* Zr$_3$PdPt$_2$Ga$_2$Al in Amm2: r²SCAN electron occupation of the 4d subshell per zirconium atom 2.9, DOS-weighted average of E − E$_F$ over occupied Zr 4d states -2.86 eV, electron occupation of the 4d subshell per palladium atom 9.2, DOS-weighted average of E − E$_F$ over occupied Pd 4d states -4.31 eV, electron occupation of the 5d subshell per platinum atom 8.8, DOS-weighted average of E − E$_F$ over occupied Pt 5d states -4.39 eV
* calcium zirconium vanadium oxide CaZrV$_2$O$_7$ in C2: r²SCAN+U shifted to the HSE06 gap refractive index n$_b$ at 589 nm 2.07, n (λ = 589 nm, E at 26° to c) 2.08, refractive index at 589 nm in a direction 16° from the a axis 3.07